Computed values

* FeVO3F [Cmc2_1]: r2SCAN net magnetization 0.0 Bohr magnetons per atom
* WReS3Se [P3m1]: PBE+D3(BJ) net magnetization 0.1 Bohr magnetons per atom